Comparing methods with experiment: density

bassanite (Ca2(SO4)2·H2O) (C2). In the lab it is 2.731 g/cm³ (bassanite, from X-ray cell) and 2.71 g/cm³ (bassanite, from X-ray cell). Calculations give 2.75 g/cm³ with r²SCAN.

Fe2O(SO4)2·7H2O (P-1). Experiment gives 2.2 g/cm³ (amarantite, 298 K), 2.197 g/cm³ (amarantite, calculated from unit cell, X-ray cell), 2.14 g/cm³ (amarantite, X-ray density from cell) and 2.19 g/cm³ (amarantite). Calculations give 2.29 g/cm³ with r²SCAN+U+rVV10.

orthorhombic Ca2Si. In the lab it is 2.17 g/cm³ (PbCl2 type) and 2.12 g/cm³ (X-ray). Calculations give 2.18 g/cm³ with r²SCAN, 2.16 g/cm³ with HSE and 2.25 g/cm³ with GGA-PBEsol.

Li4PuO5 (I4/m). Measurements give 5.84 g/cm³ (tetragonal). Calculations give 6.01 g/cm³ with r²SCAN and 6 g/cm³ with r²SCAN+U.

PbBe2(PO4)2 (P21/c). Experiment gives 4.504 g/cm³ (hurlbutite type, calculated from X-ray cell, X-ray diffraction). Calculations give 4.59 g/cm³ with r²SCAN+rVV10 and 4.48 g/cm³ with r²SCAN.

Eu3InP3 (Pnma). In the lab it is 6.018 g/cm³ (orthorhombic, single crystal, X-ray density from lattice parameters). Calculations give 6.23 g/cm³ with r²SCAN+rVV10.

Cs2KMnF6 (I4/mmm). In the lab it is 4.24 g/cm³ (powder, pycnometry) and 4.25 g/cm³ (powder, X-ray diffraction). Calculations give 4.03 g/cm³ with GGA-PBE, 4.37 g/cm³ with r²SCAN+rVV10 and 4.27 g/cm³ with r²SCAN.

trigonal Cr2S3. Measurements give 3.87 g/cm³ (hexagonal). Calculations give 3.85 g/cm³ with r²SCAN and 3.93 g/cm³ with r²SCAN+rVV10.